Relaxed structures from a DFT study of the gas-phase protolysis WO(CH3O)3Cl + CH3OH → WO(CH3O)4 + HCl

They can include metastable forms and fragments. Learned potentials proposed many of the starting structures.

A free molecule (4 C, 12 H, 5 O and 1 W atoms, singlet), relaxed in ωB97X-D3(BJ):
22
pbc="F F F"
W -0.103 0.064 -0.058
C -0.96 0.703 2.737
H -1.842 1.309 2.468
H -0.519 1.1 3.666
H -1.281 -0.339 2.9
O 0.007 0.751 1.709
C 1.094 -0.788 -2.662
H 1.901 -0.042 -2.562
H 1.495 -1.701 -3.129
H 0.301 -0.369 -3.306
O 0.578 -1.109 -1.387
C -1.529 -2.559 0.126
H -1.718 -3.347 0.873
H -0.922 -2.972 -0.697
H -2.492 -2.209 -0.283
O -0.836 -1.494 0.744
C 1.656 2.483 -0.057
H 1.536 2.6 1.033
H 0.943 3.155 -0.566
H 2.682 2.759 -0.345
O 1.418 1.14 -0.424
O -1.41 0.863 -0.779

The reactants' complex (4 C, 1 Cl, 13 H, 5 O and 1 W atoms, singlet), relaxed in ωB97X-D3(BJ):
24
pbc="F F F"
W 0.349 0.783 -0.442
C 0.164 -1.442 -2.35
H 0.784 -0.916 -3.096
H -0.588 -2.057 -2.868
H 0.818 -2.092 -1.743
O -0.499 -0.512 -1.517
C -2.055 2.632 0.193
H -2.519 3.423 -0.417
H -1.595 3.082 1.089
H -2.824 1.908 0.507
O -1.064 1.989 -0.563
C 2.832 -0.529 0.598
H 3.189 -1.549 0.813
H 3.407 -0.106 -0.244
H 2.988 0.106 1.486
O 1.457 -0.583 0.281
Cl 0.91 1.967 1.592
O 1.483 1.446 -1.499
C -1.312 -1.605 1.244
H -1.837 -1.877 0.321
H -0.341 -2.121 1.277
H -1.927 -1.881 2.114
O -1.126 -0.184 1.206
H -0.696 0.118 2.019
